Computed values

Compound  Space group  Theory  Bulk elastic modulus [GPa]
orthorhombic RuPd4Zn5  Pmmm  r2SCAN  168
cubic YAg3Co4O12  Im-3  r²SCAN+U  232
hexagonal Zr3Ti  P63/mmc  r2SCAN  98
tetragonal Ni2PtSi  I4/mcm  r2SCAN  231
hexagonal TbPdZn  P-62m  r2SCAN  97
hexagonal Bi2Ge2Te5  P-3m1  r²SCAN+rVV10  35
rhombohedral Ca2YCu2Al7  R-3m  r2SCAN  78
monoclinic Y2Ru2Si2B  C2/m  r2SCAN  129
tetragonal Ti2VSn  P4/mmm  r2SCAN  112
orthorhombic YHfAu6  Pmm2  r2SCAN  137
Sc6P2SeS3  C2/m  r2SCAN  98
monoclinic SrGa2P2  P2/m  r2SCAN  64
monoclinic CoTeO4  P21/c  r²SCAN+U  160
LiMnF4  P21/c  r²SCAN+U  64
rhombohedral Sc4Zn3Ge  R-3m  r2SCAN  84
Rh2IrAl3  P4/mmm  r2SCAN  227
tetragonal Mg5PdAg4  P4/mmm  r2SCAN  75
hexagonal InHf3N2  P63/mmc  r2SCAN  184
tetragonal Zr10IrSb5  I422  r2SCAN  124
YCu3O4  Pm-3n  r2SCAN  178
monoclinic LaTiNbO6  C2  r2SCAN  128
La3YCu2O8  P4mm  r2SCAN  144
monoclinic Co2P3O10  C2/c  r²SCAN+U  52
tetragonal LaRhSn3  I4mm  r2SCAN  82